Simulation summary

- CrFe<sub>2</sub>Pt<sub>4</sub> in P4/mmm: DFT-r2SCAN bulk modulus K 219 GPa
- NiPtSi<sub>2</sub> in P2<sub>1</sub>/m: DFT-r2SCAN bulk modulus K 188 GPa
- KLa8AlTi3Ta8O40 in P-1: DFT-r2SCAN bulk modulus K 42 GPa
- Ba2Ir9Al9 in Amm2: r2SCAN+rVV10 bulk modulus K 157 GPa
- As<sub>7</sub>In<sub>8</sub>NS<sub>32</sub> in P-4: r2SCAN+rVV10 bulk modulus K 24 GPa
- GaK<sub>2</sub>O<sub>5</sub>Rb in Cmc2<sub>1</sub>: DFT-r2SCAN bulk modulus K 43 GPa
- GdIn7Se20 in P21: r2SCAN+rVV10 bulk modulus K 17 GPa
- ordered Sc<sub>0.2</sub>Al<sub>0.8</sub>N in P6<sub>3</sub>mc: DFT-r2SCAN bulk modulus K 196 GPa